With r2SCAN, we obtain for orthorhombic Bi6Ca5Cl12O8 (Immm) a computed band gap of 3.6 eV. With r2SCAN, we obtain for Cs2BaCu2F7 (I4/mmm) a nearest neighbours (Cu–F) of 1.98 Å, a nearest neighbours (Ba–F) of 2.78 Å and a nearest neighbours (Cs–F) of 3.04 Å. Calculations on cubic Fe4GaSb12 (Im-3) with r2SCAN yield a largest spin moment within a sphere of 1.67 μB and a best other order less best altermagnet of -16 meV per magnetic atom. Calculations on HP-B3O5Rb with HSE06 yield a computed least direct gap of 7.61 eV and a computed band gap with spin-orbit coupling of 7.61 eV. Calculations on Zr3C2 (R-3m) with r2SCAN yield a resistivity times mean free path along worst axis of 49.5 ×10⁻¹⁶ Ω m². With r²SCAN+U, we obtain for triclinic CrMn2O9Pb2 (P-1) a magnetisation of 0.38 T. With r2SCAN, we obtain for tetragonal F8NpRb3 (I4/mmm) a formation energy of -3.4 eV per atom. With r²SCAN+rVV10, we obtain for monoclinic Cu3Fr3S8Ta2 (C2) a volume of 28 Å³ per atom. With r2SCAN, we obtain for tetragonal Ca2CuF2O2 (I4/mmm) an electron mass (in the ab plane) of 0.57 m_e. Calculations on LaCu2Zn (R-3m) with r2SCAN yield an electrons per atom (filled shells, Zn 3d) of 10 and a band centre from the Fermi level (filled shells, Zn 3d) of -7.40 eV. With r2SCAN, we obtain for monoclinic Ba2O8Si3 (P21/c) an electron density of states mass of 0.48 m_e, an effective density of conduction states at 300 K of 8.3e+18 per cm³, a distance to the next conduction band of 0.82 eV, a hole mass of 49 m_e, a hole density of states mass of 14 m_e and an effective density of valence states at 300 K of 1.3e+21 per cm³. Calculations on trigonal F6GdHgNa (P3) with r2SCAN yield a hole mass (in the ab plane) of 5.7 m_e and a hole mass (along c) of 5.7 m_e. With r²SCAN shifted to the HSE06 gap, we obtain for orthorhombic Cs2Li14O14Pb3 (Immm) a refractive index at 589 nm (along a) of 1.97, a refractive index at 589 nm (along b) of 1.94 and a refractive index at 589 nm (along c) of 1.93. Calculations on tetragonal Bi2InLa (P4/mmm) with HSE06 yield a computed band gap of 0.0 eV. With HSE06, we obtain for monoclinic Ag2CeCs2Se4 (C2/m) a computed band gap of 1.2 eV. Calculations on monoclinic Au2In5La4 (P2/m) with r2SCAN yield an interband ε2 (3 eV) of 11 and an interband ε2 (5 eV) of 5.8. With r²SCAN+rVV10, we obtain for TlDyCdCl6 (P-31c) an electrons per atom (filled shells, Cl 3p) of 5.5 and a band centre from the valence band top (filled shells, Cl 3p) of -1.89 eV. Calculations on tetragonal LaMg2PtSn (I4mm) with r2SCAN yield a states at Fermi level with spin-orbit coupling of 0.45 per eV per atom. Calculations on triclinic AsNbO4 (P-1) with r2SCAN yield a shear modulus of 38.0 GPa, a Young's modulus of 88.6 GPa, a Poisson ratio of 0.17, a density of 4.65 g/cm³, a hydrostatic bulk modulus of 41.4 GPa and a universal anisotropy index of 0.90. With r2SCAN, we obtain for orthorhombic MgNiRh (Imma) (remark: metallic, and in good metals electrons carry most of the heat) a bulk over shear modulus of 2.12, a longitudinal sound speed of 5.90 km/s, a transverse sound speed of 3.18 km/s, a mean sound speed of 3.54 km/s, a Debye temperature of 435 K and a minimum lattice thermal conductivity of 1.2 W/(m K). Calculations on tetragonal AlGaTi (I41/amd) with r2SCAN yield a quadrupole coupling size (Ga) of 23.4 MHz, a highest NQR line (Ga) of 13.5 MHz, a field gradient Vzz (Al) of 2.66 ×10²¹ V/m², a field gradient's asymmetry (Al) of 0.81, a quadrupole coupling size (Al) of 9.44 MHz and a highest NQR line (Al) of 2.58 MHz. Calculations on orthorhombic AuCuPd14 (Amm2) with r²SCAN + SOC yield a magnetic anisotropy constant of 0.20 MJ/m³, a magnetic anisotropy energy of 0.021 meV per magnetic atom and a spin magnetisation of 0.25 T. Calculations on rhombohedral Ce3NpRb3S8 (R-3m) with r²SCAN+rVV10 shifted to the HSE06 gap yield a computed onset above band gap of 0.00 eV, an onset of direct absorption at 10 per μm of 2.44 eV, a direct absorption at 589 nm of 0.00 per μm and an efficiency of an ideal solar cell 0.5 μm thick by direct absorption of 10.9 %. With r2SCAN, we obtain for cubic PdSe8V4 (F-43m) a nearest neighbours (V–Se) of 2.45 Å and a nearest neighbours (Pd–Se) of 2.46 Å.